LAK on r2SCAN geometries gives an O atom (bonded to 2 In and 1 Zn at 1.91 to 2.13 Å) in low-density amorphous InGaZnO4 (5.24 g/cm³) (pristine structure from quench run 8) (remark: such values missed their lab check; a learned potential made the glass) a ¹⁷O NMR quadrupolar coupling parameter C_Q of 2.35 MHz.